Calculated properties

Sc₂AlInO₆ (space group R3, No. 146) by HSE06 (remark: doubtful: it includes the strain energy of another functional's geometry) => energy of mixing from ScInO3 and ScAlO3 in the R32 structure -5.291 meV/atom